Crystal, Symmetry, Case, Method, Remark, Result
monoclinic Rh8CoNi, "P2/m, no. 10", -, DFT (LDA), -, "near-Fermi-level density of states (DOS, window half-width ≈ 0.4 eV) 1.407 states/eV per atom; spin polarization P close to the Fermi level -7.55 %; largest atomic spin magnetic moment 1.610 μB"
monoclinic Y3LuB4, "Cm, no. 8", -, DFT (PBEsol), -, "near-Fermi-level density of states (DOS, window half-width ≈ 0.4 eV) 0.637 states/eV per atom"
orthorhombic Au3Ag, "Pmm2, no. 25", -, hybrid DFT (HSE06), -, "near-Fermi-level density of states (DOS, window half-width ≈ 0.4 eV) 0.226 states/eV per atom"
orthorhombic SrPtNi, "Imma, no. 74", -, DFT (PBEsol), -, "near-Fermi-level density of states (DOS, window half-width ≈ 0.4 eV) 0.689 states/eV per atom"
monoclinic P, "P2/m, no. 10", -, LDA (VWN), -, "near-Fermi-level density of states (DOS, window half-width ≈ 0.4 eV) 0.065 states/eV per atom"
tetragonal MgZn3Zr4Rh4, "I4mm, no. 107", under uniaxial strain of -2.4% in the [001] direction, hybrid DFT (HSE06), -, "near-Fermi-level density of states (DOS, window half-width ≈ 0.4 eV) 0.443 states/eV per atom; total energy per atom referenced to zero strain 3.922 meV per atom; longitudinal stress in uniaxial tension (+) or compression (−) -3.370 GPa"
tetragonal NbMoCr2C2, "P4mm, no. 99", -, vdW-DF3-opt1, -, "near-Fermi-level density of states (DOS, window half-width ≈ 0.4 eV) 0.656 states/eV per atom"
hexagonal Ti3C2V, "P63/mmc, no. 194", -, DFT (PBEsol), -, "near-Fermi-level density of states (DOS, window half-width ≈ 0.4 eV) 0.734 states/eV per atom; Voigt–Reuss–Hill shear modulus 60.62 GPa; Young's modulus (Voigt–Reuss–Hill average) 162.6 GPa; elastic stiffness coefficient c11 312.5 GPa; elastic stiffness coefficient c12 174.9 GPa; elastic stiffness coefficient c13 83.91 GPa"
monoclinic Sn2MnTe4, "C2/m, no. 12", -, MGGAC, -, "near-Fermi-level density of states (DOS, window half-width ≈ 0.4 eV) 0.390 states/eV per atom; spin polarization P close to the Fermi level 1.69 %; largest atomic spin magnetic moment 4.286 μB"
Nb6InBi, Pm-3, -, OFR2, -, "near-Fermi-level density of states (DOS, window half-width ≈ 0.4 eV) 1.117 states/eV per atom"
Cd5HgO6, C2/m, -, r2SCAN-L, doubtful, "near-Fermi-level density of states (DOS, window half-width ≈ 0.4 eV) 0.282 states/eV per atom"
tetragonal HfSc5Ru4Ga2, "I4/mmm, no. 139", -, DFT (PBEsol), -, "near-Fermi-level density of states (DOS, window half-width ≈ 0.4 eV) 0.430 states/eV per atom; Voigt–Reuss–Hill shear modulus 68.45 GPa; Young's modulus (Voigt–Reuss–Hill average) 175.4 GPa; ω_max(Γ) of the simulation cell 303.7 cm⁻¹; formation energy referenced to the P4/mmm phases of Sc3Ru2Ga and Hf3Ru2Ga -45.44 meV per atom; Poisson's ratio (Hill) 0.281"
1T-WS2, P-3m1, -, vdW-DF2, -, "near-Fermi-level density of states (DOS, window half-width ≈ 0.4 eV) 0.518 states/eV per atom; ω_max(Γ) of the simulation cell 347.6 cm⁻¹"
Nb4C3N, Fmm2, -, r2SCAN+SOC, -, "near-Fermi-level density of states (DOS, window half-width ≈ 0.4 eV) 0.631 states/eV per atom; formation energy referenced to the P-6m2 phases of NbN and NbC -15.76 meV per atom"
rhombohedral Sn2MoSiO6, "R3, no. 146", -, rVV10, -, "near-Fermi-level density of states (DOS, window half-width ≈ 0.4 eV) 0.318 states/eV per atom; spin polarization P close to the Fermi level 98.31 %; largest atomic spin magnetic moment 1.223 μB"
orthorhombic Ta2NbCN2, "Ama2, no. 40", constrained to the Ta2VCN2 lattice, r2SCAN+rVV10, -, "near-Fermi-level density of states (DOS, window half-width ≈ 0.4 eV) 0.223 states/eV per atom"
orthorhombic Zr2Ta2SiGe, "Imma, no. 74", "(001) biaxial strain, ε = +2%", DFT (r2SCAN), -, "near-Fermi-level density of states (DOS, window half-width ≈ 0.4 eV) 0.434 states/eV per atom; total energy per atom referenced to zero strain 16.07 meV per atom; average in-plane stress (tensile positive) 6.671 GPa"
trigonal Ti3V3C2N4, "P3m1, no. 156", -, N12, -, "near-Fermi-level density of states (DOS, window half-width ≈ 0.4 eV) 0.483 states/eV per atom"
trigonal AsP3, "P-3m1, no. 164", -, r2SCAN+D3(BJ), -, "near-Fermi-level density of states (DOS, window half-width ≈ 0.4 eV) 0.087 states/eV per atom; ω_max(Γ) of the simulation cell 497.4 cm⁻¹; mixing enthalpy (reference states: P and As, both in space group P-3m1) 15.67 meV per atom"
orthorhombic YAuAgAl, "Imm2, no. 44", -, DFT (PBEsol), -, "near-Fermi-level density of states (DOS, window half-width ≈ 0.4 eV) 0.388 states/eV per atom"
tetragonal BaCa3Ag2, "P4mm, no. 99", -, r2SCAN+SOC, -, "near-Fermi-level density of states (DOS, window half-width ≈ 0.4 eV) 0.836 states/eV per atom"
orthorhombic Ta3Ga2B2, "Immm, no. 71", -, GAM, -, "near-Fermi-level density of states (DOS, window half-width ≈ 0.4 eV) 0.338 states/eV per atom"
Fe6AlGaSi4, I4/mmm, -, DFT (PBEsol), -, "near-Fermi-level density of states (DOS, window half-width ≈ 0.4 eV) 0.634 states/eV per atom; Voigt–Reuss–Hill shear modulus 139.4 GPa; Young's modulus (Voigt–Reuss–Hill average) 350.5 GPa; ω_max(Γ) of the simulation cell 436.8 cm⁻¹; formation energy referenced to the P4/mmm phases of Fe3AlSi2 and Fe3GaSi2 -1.261 meV per atom; Poisson's ratio (Hill) 0.257"
monoclinic Mg2Ta2IBr7, "Cm, no. 8", constrained to the Mg2V2IBr7 lattice, rVV10, -, "near-Fermi-level density of states (DOS, window half-width ≈ 0.4 eV) 0.448 states/eV per atom"